First-principles data

Q: What does DFT (r2SCAN) give for Yb3Hf2O7 (space group Cmc21)?
A: The clamped-ion permittivity ε∞ computed with the r2SCAN functional is 7.15.

Q: What does DFT (PBE) give for ZrCo3B2 (space group P6/mmm)?
A: The E_f is -0.57 eV/atom.

Q: What does DFT (r2SCAN) give for Rb2Mn6CuP5 (space group I4mm)?
A: The volume per atom is 20.7 A^3/atom.

Q: What does optB86b-vdW give for 2H-TaS2 (space group P63/mmc)?
A: The magnetic moment is 0.00 μB/atom.

Task: estimate the hybrid DFT (HSE06) result for KSrBiF6 (space group P3).
Answer: computed energy gap 6.98 eV

Q: What does DFT (r2SCAN) give for MnVSe2 (space group R3m)?
A: The crystal density is 5.11 g cm⁻³, the formation energy with respect to competing phases is 91 meV per atom and the E_coh is 4.15 eV/atom.

Q: What does r²SCAN+rVV10 give for AgSbI4 (space group Imma)?
A: The E_f is -0.31 eV/atom.

Task: estimate the DFT (r2SCAN) result for U2WOs2 (space group Cmcm).
Answer: computed energy gap 0.00 eV

Task: estimate the hybrid DFT (HSE06) result for NaAgS (space group P4/nmm).
Answer: computed energy gap 1.30 eV

Task: estimate the DFT (r2SCAN) result for CsZrF5 (space group Imma).
Answer: E_f -3.80 eV/atom

Task: estimate the DFT (r2SCAN) result for α-Na2S2.
Answer: computed Eg^dir 2.05 eV

Q: What does DFT (r2SCAN) give for Li4SrAs2 (space group R-3m)?
A: The crystal density is 3.28 g cm⁻³, the formation energy with respect to competing phases is -12 meV per atom and the E_coh is 2.98 eV/atom.

Task: estimate the DFT (r2SCAN) result for RaLaMn2O6 (space group P4/mmm).
Answer: maximum local magnetic moment 3.00 μB, saturation magnetization 0.67 T, magnitude of the spin polarisation P at the Fermi energy 100 % and ferromagnetic stabilization energy relative to the lowest competing magnetic order 23 meV per magnetic atom

Q: What does hybrid DFT (HSE06) give for OsSb2 (space group Pnnm)?
A: The computed energy gap is 0.84 eV.
In the lab, it shows a band gap of 0.2 eV.

Q: What does rev-vdW-DF2 give for Tl4TaS4Br (space group I-4)?
A: The computed energy gap is 2.16 eV.

Task: estimate the r²SCAN+rVV10 result for KBiO2 (space group R-3m).
Answer: magnetic moment 0.00 μB/atom